clean Ru(0001) vs. amorphous HfO2 with 6.7 OH/nm², initial uptake of tetrakis(dimethylamido)hafnium after the inhibitor (dimethylamino)trimethylsilane (100 Pa; a full layer wherever it stays), precursor partial pressure 10 Pa by transition-state theory on r²SCAN+rVV10 (no better than guessing on published processes) (remark: this method missed its lab check on sticking probabilities; first steps on ideal surfaces, not a film's selectivity; one patch of a glass that a learned potential made; the limits are for a further step that takes 1 s or no time; this approach missed its lab check on selectivity; uptake on HfO2 is rough; uptake on Ru(0001) may be too high) → lower limit of log_10[R_uptake(Ru(0001))/R_uptake(HfO2)] at 150 °C -7.5, lower limit of log_10[R_uptake(Ru(0001))/R_uptake(HfO2)] at 250 °C -5.9, upper end of the range of log10(rate on Ru(0001) / rate on HfO2) for uptake at 150 °C 5.4, upper end of the range of log10(rate on Ru(0001) / rate on HfO2) for uptake at 250 °C 4.7